PET-OMat-S (machine-learned potential) predicts that PdCr in P4/mmm has a θD from the mean sound velocity of 444.3 K.
GGA-PBEsol predicts that MoCr4Hf2Ta in Pmmm (at the lattice parameters of TaNb2Cr4Mo) has a θD from the mean sound velocity of 294.1 K.